dysprosium iridium germanide DyIrGe₂ (space group Immm, No. 71); DFT-r2SCAN; resistivity times mean free path along worst axis 52.7 ×10⁻¹⁶ Ω m²
Sr3Ag4Ga2 (space group C2/m); DFT-r2SCAN; resistivity times mean free path along worst axis 39.1 ×10⁻¹⁶ Ω m²
YGaGe (space group Cc); DFT-r2SCAN; resistivity times mean free path along worst axis 91.7 ×10⁻¹⁶ Ω m²
Sr2AgAl3 (space group Cm); DFT-r2SCAN; resistivity times mean free path along worst axis 36.3 ×10⁻¹⁶ Ω m²
ErCr2Si2 (space group I4/mmm); DFT-r2SCAN; resistivity times mean free path along worst axis 26.0 ×10⁻¹⁶ Ω m²
Ti12SnSb3 (space group Pmmm); DFT-r2SCAN; resistivity times mean free path along worst axis 20.7 ×10⁻¹⁶ Ω m²; spin polarisation of current 30 %
WPd₅Au₄ intermetallic (space group P4/mmm, No. 123); DFT-r2SCAN; resistivity times mean free path along worst axis 24.1 ×10⁻¹⁶ Ω m²
V₂Fe₃Al intermetallic (space group Cmmm, No. 65); DFT-r2SCAN; resistivity times mean free path along worst axis 19.1 ×10⁻¹⁶ Ω m²
yttrium sulfide Y₈S₁₁ (space group Cmcm, No. 63); DFT-r2SCAN; resistivity times mean free path along worst axis 413 ×10⁻¹⁶ Ω m²
Ca₃Ag₁₁ intermetallic (space group Immm, No. 71); DFT-r2SCAN; resistivity times mean free path along worst axis 18.0 ×10⁻¹⁶ Ω m²
TiMo₃ intermetallic (space group P2₁/m, No. 11); DFT-r2SCAN; resistivity times mean free path along worst axis 12.7 ×10⁻¹⁶ Ω m²
Sr₅Pt₂Ga₅ intermetallic (space group C2/m, No. 12); DFT-r2SCAN; resistivity times mean free path along worst axis 30.0 ×10⁻¹⁶ Ω m²
CrAg₃Br₂F₆ (space group P-1, No. 2); r2SCAN+U; resistivity times mean free path along worst axis 165 ×10⁻¹⁶ Ω m²
Pd12CuZn3 (space group P4/mmm); DFT-r2SCAN; resistivity times mean free path along worst axis 8.45 ×10⁻¹⁶ Ω m²
Y₂Mg₃Pt₄ intermetallic (space group P2₁/c, No. 14); DFT-r2SCAN; resistivity times mean free path along worst axis 25.2 ×10⁻¹⁶ Ω m²
FeRhPt intermetallic (space group Cmcm, No. 63); DFT-r2SCAN; resistivity times mean free path along worst axis 18.7 ×10⁻¹⁶ Ω m²; spin polarisation of current 29 %